Computed values

When a H-site vacancy (VH) in C12H10Cl2CsN2O4 (P-1, No. 2) (Wyckoff position 2i (0.12, 0.62, 0.37), chemical potentials set by the decomposition products) is calculated with r²SCAN+rVV10 with HSE06 band edges, the defect formation energy at the valence band maximum (q = +1) is 1.17 eV and the defect formation energy at the valence band maximum (q = 0) is 1.57 eV.

When a random alloy of Fe1.5Rh0.5O3 (R-3c) is calculated with r²SCAN+U, the mean nearest-neighbor Fe–O bond distance is 2.04 Å and the mean nearest-neighbor Rh–O bond distance is 2.04 Å.

When a (101)-oriented chromium monophosphide surface (Pnma, No. 62) (P termination above CrP) is calculated with r2SCAN meta-GGA, the surface energy is 1.41 J/m².

We ran HSE06 hybrid DFT on the Bi-S pair (BiSi–SSi) in diamond cubic silicon (Fd-3m, No. 227) and found that its (+/0) donor level above the valence band is 1.04 eV and its (+/0) donor level below the conduction band is 0.10 eV.

When a (011)-oriented BaCuScTe3 surface (Cmcm, No. 63) (Cu termination above 2 Te, from the bulk band edges) is calculated with r²SCAN+rVV10, the valence band maximum below the vacuum level is 4.82 eV.

We ran r²SCAN with HSE06 band edges on a Cl dopant on an O site (ClO) in Bi6HfO8(PO4)2 (C2, No. 5) (Wyckoff position 4c at (0.14, 0.46, 0.41)) and found that its (+/−) transition level above the valence band is 3.39 eV and its (+/−) transition level below the conduction band is 0.72 eV.

We ran r²SCAN+rVV10 with HSE06 band edges on H in an interstitial position (H(i)) in Sr3In2P4 (Pnnm, No. 58) (optimal growth conditions for forming the defect) and found that its defect formation energy at the valence band maximum (q = +1) is 0.37 eV and its defect formation energy at the valence band maximum (q = -1) is 2.44 eV.

When antisite P on the Sn sublattice (PSn) in MgSnP2 (I-42d, No. 122) (optimal growth conditions for forming the defect) is calculated with r²SCAN with HSE06 band edges (remark: further charges may be stable), the formation energy (E_F = E_g/2) is 1.23 eV.

We ran PBE0 on the La-W pair (LaHf–WHf) in ordered Hf0.5Zr0.5O2 (Pc, No. 7) (chemically ordered alloy) (remark: some electrons of La_Hf–W_Hf(-4) may be the host's own) and found that its metastable (3−/4−) transition level above the valence band is 5.41 eV.

We ran HSE06 hybrid DFT on Si on Sb's site in Ba2BiSbO6 (R-3) and found that its (+/−) transition level above the valence band is 0.66 eV and its (+/−) transition level below the conduction band is 2.20 eV.

We ran r2SCAN meta-GGA on a random alloy of ScV0.25P0.75O4 (I41/amd) and found that its mean nearest-neighbor V–O bond distance is 1.69 Å and its mean nearest-neighbor P–O bond distance is 1.54 Å.

We ran r2SCAN meta-GGA on the dilute limit of P doping in B35 CoSn (remark: it replaces Sn) and found that its ΔH_soln (at solute saturation) is 1.49 eV and its ΔV is -10.7 Å³ per solute atom.

When the (001) surface of CoPt2 (I4/mmm) (ending in Pt over Co) is calculated with r2SCAN meta-GGA, the tensile surface stress τ averaged over in-plane directions is 2.1 N/m.

We ran HSE06 hybrid DFT on a (010)-oriented beta-barium metaphosphate surface (O termination above P and 2 O, from the bulk band edges) and found that its E_vac − E_CBM is 2.50 eV.

When Sc3OCl7 (P3m1) is calculated with r²SCAN+rVV10, the E_hull is 51 meV atom⁻¹, the E_coh per atom is 4.93 eV/atom and the density is 2.61 g cm⁻³.

We ran r²SCAN with HSE06 band edges on a Se-site vacancy (VSe) in pyrite-type MgSe2 and found that its no-phonon line energy for hole trapping by the defect in charge state -1 is 2.11 eV, its lattice relaxation energy for hole capture by the -1 charge state is 0.91 eV, its mean phonon energy E_ph for capture of a hole by the -1 charge state is 20 meV, its S (Huang–Rhys, lower bound) for h⁺ capture at q = -1 is 46.7, its classical barrier for nonradiative hole capture in charge state -1 is 0.39 eV and its photoluminescence peak energy for radiative recombination of a valence-band hole with the defect in charge state -1 is 1.19 eV.